formula	space group	theory	result
Nb6InSb	Pm-3	DFT (r2SCAN)	shear modulus 46 GPa; Young's modulus 128 GPa
betaII-Li₂O₄SiZn	-	TASK	calculated excess of the least direct gap over the band gap in TASK 0.02 eV